DFT results

| crystal | case | method | remark | difference in electron barrier height averaged over both contacts (upward minus downward polarisation) [eV] |
|---|---|---|---|---|
| (001)-oriented SrRuO3/P4mm-BaTiO3/SrRuO3 heterostructure with RuO2-terminated electrodes under short-circuit boundary conditions | 17 cation planes thick, ending in BaO, cubic perovskite SrRuO3 strained to fit the film, abrupt single-domain model, with Sr in place of all the outermost cations at its top interface | RPBE on r2SCAN+rVV10 geometries | not checked against measurements; sensitive to spin; a band edge may be pinned at the Fermi level | -0.03 |